Task: estimate the r2SCAN+rVV10 result for V_Se^× in BaGdCuSe3 (Cmcm) (Se-rich regime).
Answer: formation energy 4.1 eV

Q: What does r2SCAN give for V_O^× in spinel CoRh2O4 (O-rich regime)?
A: The formation energy is 3.4 eV.

Task: estimate the r2SCAN+rVV10 result for V_Cd^× in AgCd2GaSe2S2 (Fmm2) (Cd-rich regime).
Answer: formation energy 3.4 eV

Q: What does r2SCAN give for V_O^× in CuMg30AlO32 (P4/mmm) (O-rich regime)?
A: The formation energy is 5.8 eV.